Task: estimate the r2SCAN on HSE06 geometries result for a Rh_i center in c-Si (charge 0, spin 1/2, about C2v symmetry, nucleus: Si with 4 Si at 2.35 to 2.36 Å, 4.44 Å from the atom with the most spin, mean of 4 alike) (remark: sensitive to the k-mesh).
Answer: N↑ − N↓ in the atom's Voronoi cell 0.014 electrons